Compound & Symmetry & Case & expt. & Method & Result \\
\hline
Hf5Te4 & I4/m & La substituting for Hf (13-fold site), 10% La & - & HSE12s & N(E) within ~0.4 eV of E$_F$ 0.551 states/eV per atom \\
Ca$_3$LaPt$_8$ & P3m1 & neutral platinum vacancy defect (site 1 of 4), 36-atom cell & - & r²SCAN & N(E) within ~0.4 eV of E$_F$ 0.515 states/eV per atom \\
La$_4$Ir$_8$Si$_3$Ge$_5$ & C2 & - & - & GGA-PBEsol & N(E) within ~0.4 eV of E$_F$ 0.533 states/eV per atom; mixing enthalpy with respect to P4/nmm LaIr$_2$Ge$_2$ and P4/nmm LaIr$_2$Si$_2$ -4.523 meV atom⁻¹ \\
L12 CoPt$_3$ & - & - & ordered moment = 1.64 μB (Cu3Au type, for Co, atomically ordered) & TASK & N(E) within ~0.4 eV of E$_F$ 0.952 states/eV per atom; spin polarization near the Fermi level -39.82 %; largest single-site spin moment (m$_{max}$) 2.281 μB \\
ZrNb$_2$MoB$_4$ & C2/m & - & - & r²SCAN & N(E) within ~0.4 eV of E$_F$ 0.242 states/eV per atom \\
ordered Hf$_{0.5}$Ti$_{0.5}$Te$_2$ & P2/m & bismuth replacing hafnium, 1 in 4 & - & TASK & N(E) within ~0.4 eV of E$_F$ 0.222 states/eV per atom \\
TaCo2In & Fm-3m & Sn substituting for In, 25% Sn & - & LAK & N(E) within ~0.4 eV of E$_F$ 0.143 states/eV per atom; spin polarization near the Fermi level 83.35 %; total spin moment per cell 9 μB; largest single-site spin moment (m$_{max}$) 1.392 μB \\
BaSbAs & P3m1 & Si substituting for As, 1 in 9 & - & r²SCAN & N(E) within ~0.4 eV of E$_F$ 0.339 states/eV per atom \\